{"formula": "orthorhombic zirconium(IV) silicate", "sg": "Cmmm, orthorhombic", "case": "at the lattice parameters of GeSiO4", "xc": "DFT (PBE)", "mean distance to the nearest neighbour [Å]": 1.760, "mean distance from the Zr site to its 6 nearest neighbours [Å]": 1.980}
{"formula": "monoclinic Ag3Cu3Al2", "sg": "Pm, monoclinic", "case": "at the lattice parameters of Ag3Cu3Sn2", "xc": "DFT (PBE)", "mean distance to the nearest neighbour [Å]": 2.717, "mean distance from the Al site to its 12 nearest neighbours [Å]": 2.881}
{"formula": "trigonal mercury(II) selenide", "sg": "P3_121, trigonal", "case": "at the lattice parameters of HgS", "xc": "DFT (PBEsol)", "mean distance to the nearest neighbour [Å]": 2.741, "mean distance from the Se site to its 6 nearest neighbours [Å]": 2.741}
{"formula": "HfZr5O6", "sg": "P-6", "case": "on the lattice of HfTi5O6", "xc": "DFT (PBEsol)", "mean distance to the nearest neighbour [Å]": 2.070, "mean distance from the Zr site to its first shell of neighbours [Å]": 2.090}